Calculated properties

| Formula | Space group | Theory | Result |
|---|---|---|---|
| SrCa8P | P-3m1 | r²SCAN | crystal density 1.72 g/cm3; energy above the convex hull of competing phases 43 meV per atom; cohesive energy Ec 2.48 eV/atom; D(EF) 0.45 per eV per atom |
| KOCN | Ima2 | r2SCAN+rVV10 | average volume per atom 15.4 Å3/atom |